Calculated properties

Crystal; Symmetry; Functional; Remark; GeSi7–SnSi7 mixing energy (I-42m endmembers as reference) [meV/atom]
SnGeSi14; Amm2; optB88-vdW; doubtful: it includes the strain energy of another functional's geometry; 4.342